DFT results

According to DFT-r2SCAN, orthorhombic AgBaTa [Pmma] has an energy of formation of -0.1 eV per atom.
According to DFT-r2SCAN, tetragonal AlLaMn$_{3}$N$_{4}$ [P$\bar{4}$] has an energy of formation of -1.0 eV per atom.
At the DFT-r2SCAN level, cubic Rb7LiGe6Si2 [Pa-3, no. 205] shows an energy of formation of -0.3 eV per atom.
Experimentally, CdTe (F-43m) has a formation enthalpy of -92 kJ/mol (298 K). At the r2SCAN+rVV10 level, orthorhombic CdTe [Pnnm] shows an energy of formation of -0.5 eV per atom.
As measured, AgI (phase not stated) has a formation enthalpy of -62 kJ/mol, or -0.321 eV/atom (298 K). According to r2SCAN+rVV10, tetragonal AgI [P$\bar{4}$2$_{1}$m] has an energy of formation of -0.2 eV per atom.
According to DFT-r2SCAN, Mg2HfV [I4/mmm] has an energy of formation of 0.1 eV per atom.
At the DFT-r2SCAN level, tetragonal Ga$_{2}$PTa$_{5}$ [I4/mcm] shows an energy of formation of -0.4 eV per atom.
At the r2SCAN+rVV10 level, tetragonal LiMnRbTe$_{2}$ [I$\bar{4}$m2] shows an energy of formation of -1.1 eV per atom.
According to DFT-r2SCAN, monoclinic N$_{5}$Ta$_{2}$V [P2$_{1}$/c] has an energy of formation of -1.1 eV per atom.
According to DFT-r2SCAN, MnSi2P4 [Cm] has an energy of formation of -0.2 eV per atom.
At the DFT-r2SCAN level, trigonal CInTi [P3m1] shows an energy of formation of -0.3 eV per atom.
According to DFT-r2SCAN, monoclinic Ba$_{4}$Lu$_{2}$O$_{10}$ [P2/c] has an energy of formation of -2.6 eV per atom.